First-principles data

CoNi [Imma, orthorhombic] | LDA | N(E) within ~0.4 eV of EF: 1.269 states/eV per atom | spin polarisation in the vicinity of the Fermi level: -59.62 % | highest spin moment of any atom: 1.623 Bohr magnetons [experiment: CoNi (Fm-3m): ordered moment 1.8 μB (for Co, neutron diffraction)]
TaMoCN [P3m1, trigonal] | WC | N(E) within ~0.4 eV of EF: 0.316 states/eV per atom
RuCoTi2Si8 [P2/m, monoclinic] | GGA-PBEsol | N(E) within ~0.4 eV of EF: 0.411 states/eV per atom
simple cubic antimony, starting from the Pm-3m structure | rev-vdW-DF2 (remark: doubtful) | N(E) within ~0.4 eV of EF: 0.507 states/eV per atom
WVSn2S8 [C2/m, monoclinic] | LDA | N(E) within ~0.4 eV of EF: 0.471 states/eV per atom
Pt3Ni5Si4 [P3m1, trigonal], (10-10) in-plane biaxial strain of +1.5% | GGA-PBEsol | N(E) within ~0.4 eV of EF: 0.416 states/eV per atom | strain-induced change in total energy: 2.939 meV atom⁻¹ | average in-plane stress (tensile positive): 2.775 GPa
HfTi3AlN3 [P-6m2] | GGA-PBE | N(E) within ~0.4 eV of EF: 0.280 states/eV per atom
CuAl5 [Pmmn] | GGA-PBEsol | N(E) within ~0.4 eV of EF: 0.393 states/eV per atom
Zr4Al2CN [P312, trigonal] | WC | N(E) within ~0.4 eV of EF: 0.362 states/eV per atom
NbW2MoSe8 [Pmm2, orthorhombic] | rev-vdW-DF2 | N(E) within ~0.4 eV of EF: 0.312 states/eV per atom
CuZnW2O8 [P2, monoclinic] | GGA-PBE (remark: doubtful) | N(E) within ~0.4 eV of EF: 0.335 states/eV per atom
TiTaAl2 [Amm2] | GGA-PBEsol | N(E) within ~0.4 eV of EF: 0.651 states/eV per atom
NiSe (nickel selenide) [R-3m, rhombohedral] | LAK | N(E) within ~0.4 eV of EF: 0.137 states/eV per atom | highest spin moment of any atom: 1.182 Bohr magnetons
Nb3WO8 [Immm, orthorhombic], -1.5% uniaxial deformation along [010], cell otherwise fixed | GGA-PBEsol | N(E) within ~0.4 eV of EF: 0.454 states/eV per atom | strain-induced change in total energy: 5.409 meV atom⁻¹ | uniaxial tensile stress (negative in compression): -9.657 GPa
CsCl-type HgMn [Pm-3m], +1% uniaxial strain along [001] | GGA-PBE | N(E) within ~0.4 eV of EF: 0.596 states/eV per atom | highest spin moment of any atom: 3.671 Bohr magnetons [experiment: unstrained HgMn (Pm-3m): ordered moment 3.7 μB (powder, for Mn, neutron diffraction)]
CrOsO6 [P4/mbm], +1% biaxial strain in the (001) plane, other dimensions held | r²SCAN | N(E) within ~0.4 eV of EF: 0.427 states/eV per atom | strain-induced change in total energy: 1.758 meV atom⁻¹ | average in-plane stress (tensile positive): 2.585 GPa
TaNbO4 [P-42_1m, tetragonal] | GGA-PBE | N(E) within ~0.4 eV of EF: 0.439 states/eV per atom
B2 MnPt [Pm-3m] | PW91 | N(E) within ~0.4 eV of EF: 0.478 states/eV per atom | highest spin moment of any atom: 3.583 Bohr magnetons [experiment: MnPt (tetragonal, P4/mmm): ordered moment 4.3 μB (for Mn, 290 K)]
WMoGe2Si2 [Cm, monoclinic], (010) in-plane biaxial strain of -2% | GGA-PBE | N(E) within ~0.4 eV of EF: 0.183 states/eV per atom | strain-induced change in total energy: 16.21 meV atom⁻¹ | average in-plane stress (tensile positive): -9.234 GPa
klockmannite copper(II) selenide [P6_3/mmc, hexagonal] | optB88-vdW | N(E) within ~0.4 eV of EF: 0.333 states/eV per atom
CoNi3Si8 [Pmmm, orthorhombic], (001) in-plane biaxial strain of -0.75% | vdW-DF2 | N(E) within ~0.4 eV of EF: 0.187 states/eV per atom
Mg2Cu4S3Se3 [P3m1, trigonal] | GGA-PBEsol | N(E) within ~0.4 eV of EF: 0.667 states/eV per atom
W3MoGe3Si5 [P4mm, tetragonal], (001) in-plane biaxial strain of +2.4% | r²SCAN | N(E) within ~0.4 eV of EF: 0.118 states/eV per atom
ZrTiGe2 [Pmma], -1% biaxial strain in the (001) plane | GGA-PBE | N(E) within ~0.4 eV of EF: 0.541 states/eV per atom | strain-induced change in total energy: 2.948 meV atom⁻¹ | average in-plane stress (tensile positive): -2.548 GPa
Ag2Nb3S6Te [Amm2] | LDA | N(E) within ~0.4 eV of EF: 0.377 states/eV per atom
Nb7Ni6 mu phase, (0001) in-plane biaxial strain of +1% | GGA-PBE | N(E) within ~0.4 eV of EF: 1.081 states/eV per atom | strain-induced change in total energy: 3.097 meV atom⁻¹ | average in-plane stress (tensile positive): 3.490 GPa
Ti5Ge3 [P6_3/mcm, hexagonal] | GGA-PBEsol | N(E) within ~0.4 eV of EF: 0.736 states/eV per atom
Ag11CuSn4 [Amm2, orthorhombic], (001) in-plane biaxial strain of +2.4% | GGA-PBEsol | N(E) within ~0.4 eV of EF: 0.266 states/eV per atom | strain-induced change in total energy: 6.524 meV atom⁻¹ | average in-plane stress (tensile positive): 2.401 GPa
Ti3Ta3C4Si2 [P3m1, trigonal], (10-10) in-plane biaxial strain of +3% | GGA-PBEsol | N(E) within ~0.4 eV of EF: 0.385 states/eV per atom | strain-induced change in total energy: 25.19 meV atom⁻¹ | average in-plane stress (tensile positive): 10.66 GPa
MnZnO2 [P3m1], spins ferromagnetic | GGA-PBEsol | N(E) within ~0.4 eV of EF: 0.109 states/eV per atom | spin polarisation in the vicinity of the Fermi level: 72.06 % | highest spin moment of any atom: 4.334 Bohr magnetons
Pd6MoSi6 [P6/mmm, hexagonal] | r2SCAN+rVV10 | N(E) within ~0.4 eV of EF: 0.378 states/eV per atom
Ti2CoNi3Si6 [Amm2, orthorhombic], [001] axis strained uniaxially by +3% | r²SCAN | N(E) within ~0.4 eV of EF: 0.276 states/eV per atom